{"compound": "a-TiSi₂O₆", "system": "one Ar atom, at one cell's bottleneck, in a ring of 3 Ti, 3 Si and 6 O atoms, centred 2.11 Å from the nearest atom of the undisturbed glass, closest contact Ar to O 2.64 Å", "method": "rev-vdW-DF2 on r²SCAN+rVV10 geometries", "remark": "not checked against measurements; a learned potential made the glass", "activation energy of permeability (peak of the lowest-barrier path across the glass, gas-phase reference) [eV]": 1.63, "diffusion barrier (highest point on the lowest-barrier path through the glass, relative to the lowest-energy site) [eV]": 1.87}
{"compound": "amorphous SnO2", "system": "one Kr atom, at one cell's bottleneck, centred 1.55 Å from the nearest atom of the undisturbed glass, closest contact Kr to O 2.51 Å", "method": "r²SCAN on r²SCAN+rVV10 geometries", "remark": "not checked against measurements; a learned potential made the glass; bonds of the glass change; what the saddle joins is unconfirmed; one of the path's saddles is unconfirmed, so the barrier may be too low; a lower path may be missing; the top is approximate, as no saddle converged", "activation energy of permeability (peak of the lowest-barrier path across the glass, gas-phase reference) [eV]": 7.02, "diffusion barrier (highest point on the lowest-barrier path through the glass, relative to the lowest-energy site) [eV]": 3.53}
{"compound": "Si₃₀B₈O₇₂ model of borosilicate glass with four B for every 15 Si", "system": "one CO2 molecule", "method": "PBE0-D3(BJ) on r²SCAN+rVV10 geometries", "remark": "not checked against measurements; the glass is a bond-switching model", "median of E_TS − E_gas for permeation over 5 cells (TS: highest point of the easiest path through the glass, gas: free-gas reference state) [eV]": 0.92}
{"compound": "a-GeO₂", "system": "one H2O molecule, at one cell's bottleneck, in a ring of 11 Ge and 11 O atoms, centred 2.18 Å from the nearest atom of the undisturbed glass, closest contact H to O 1.89 Å", "method": "r²SCAN on r²SCAN+rVV10 geometries", "remark": "not checked against measurements; a learned potential made the glass", "activation energy of permeability (peak of the lowest-barrier path across the glass, gas-phase reference) [eV]": -0.03, "diffusion barrier (highest point on the lowest-barrier path through the glass, relative to the lowest-energy site) [eV]": 0.72}
{"compound": "a-Y₂Si₂O₇", "system": "one He atom, at one cell's bottleneck, in a ring of 2 Y, 2 Si and 4 O atoms, centred 1.42 Å from the nearest atom of the undisturbed glass, closest contact He to O 2.04 Å", "method": "rev-vdW-DF2 on r²SCAN+rVV10 geometries", "remark": "not checked against measurements; a learned potential made the glass; bonds of the glass change", "activation energy of permeability (peak of the lowest-barrier path across the glass, gas-phase reference) [eV]": 1.42, "diffusion barrier (highest point on the lowest-barrier path through the glass, relative to the lowest-energy site) [eV]": 1.35}
{"compound": "a-Ta₃N₅", "system": "one He atom", "method": "r²SCAN on r²SCAN+rVV10 geometries", "remark": "not checked against measurements; a learned potential made the glass", "median of E_TS − E_gas for permeation over 5 cells (TS: highest point of the easiest path through the glass, gas: free-gas reference state) [eV]": 1.81}
{"compound": "a-SiO₂ (normal density, bond-switching model)", "system": "one NO molecule, at the bottleneck of one simulation cell, centered 2.48 Å from the nearest atom of the unperturbed glass, shortest guest–host contact O···O 2.63 Å", "method": "r²SCAN+rVV10", "remark": "not checked against measurements; the glass is a bond-switching model; the search can miss sites where the gas takes an electron or reacts", "activation energy of permeability (peak of the lowest-barrier path across the glass, gas-phase reference) [eV]": 0.04, "diffusion barrier (highest point on the lowest-barrier path through the glass, relative to the lowest-energy site) [eV]": 0.39, "ΔZPE (permeation barrier) [eV]": 0.03}
{"compound": "amorphous GeSe2", "system": "one N2 molecule, at one cell's bottleneck, centred 2.51 Å from the nearest atom of the undisturbed glass, closest contact N to Se 3.03 Å", "method": "r²SCAN+rVV10", "remark": "not checked against measurements; a learned potential made the glass; the top is approximate, as no saddle converged", "activation energy of permeability (peak of the lowest-barrier path across the glass, gas-phase reference) [eV]": 0.54, "diffusion barrier (highest point on the lowest-barrier path through the glass, relative to the lowest-energy site) [eV]": 0.77, "ΔZPE (permeation barrier) [eV]": 0.03}